First-principles data

| Crystal | Symmetry | System | observed | Theory | Remark | Conduction band minimum below the vacuum level [eV] |
|---|---|---|---|---|---|---|
| BiIr2NbS8 | Pmn21 | sheet, 2 layers | - | HSE06 | - | 5.49 |
| Sn₃S₄Se₂ | C2/m | nanosheet, 2 layers | - | rVV10 | - | 5.38 |
| 6R-PbI₂ | - | nanosheet, 2 layers | - | r2SCAN+D3(BJ) | - | 3.65 |
| MoSSe | P6₃mc | nanosheet, 2 layers | - | r²SCAN | doubtful | 5.11 |
| rock-salt KCl | Fm-3m | (001) surface, 6.2 Å film | KCl (Fm-3m): electron affinity = 0.4 eV | PBE+D3(BJ) | - | 1.24 |
| Ge₂SiN₄ (010) | P2₁/m | 7.6 Å film | - | HSE06@PBE | - | 4.59 |
| 3C-SiC | F-43m | (110) surface, 7.7 Å film, hydrogen-capped | - | PBEsol | - | 3.02 |
| ZnMgCl₄ | C2/m | nanosheet, 2 layers | - | PBEsol+D3(BJ) | - | 3.54 |
| AlIn₄P₅ (11-20) | R3m | 8.3 Å film | - | PBE | - | 3.94 |
| Si₃C₂Ge (100) | C2 | 5.0 Å film | - | HSE06@PBE | - | 3.88 |
| litharge (PbO) | - | nanosheet, 4 layers | - | RPBE | - | 2.25 |
| CdTe | - | (110)-cut slab, about 12 Å thick, with S for the outermost Te | - | PBEsol | - | 4.70 |